According to r²SCAN+D4, AlPS4 [I-4] (-3% biaxial strain in the (001) plane) has a calculated smallest direct gap of 3.042 eV.
At the DFT (r2SCAN) level, PbCO2Cl [C2/m] (-1% biaxial strain in the (010) plane) shows a calculated smallest direct gap of 3.465 eV.
According to r²SCAN+rVV10, La2YAlO6 [R-3] has a calculated smallest direct gap of 4.839 eV.
At the RS-DDH level, ordered BeS0.5Se0.5 [I-42d] (+0.8% uniaxial strain along [100]) shows a calculated smallest direct gap of 3.906 eV.
At the DFT-PBEsol level, γ-CsPbI3 [Pnma] (-2.4% uniaxial strain along [100], other dimensions held) shows a calculated smallest direct gap of 2.407 eV.
At the PBEsol+D3(BJ) level, LiBeP [P4/nmm] (-0.75% uniaxial strain along [001]) shows a calculated smallest direct gap of 1.558 eV.
According to DD-PBE0, In2SeS [P3m1] has a calculated smallest direct gap of 1.573 eV.
According to DD-PBE0, SrPbLaTaO6 [Cm] (on the lattice of BaSrLaTaO6) has a calculated smallest direct gap of 4.981 eV.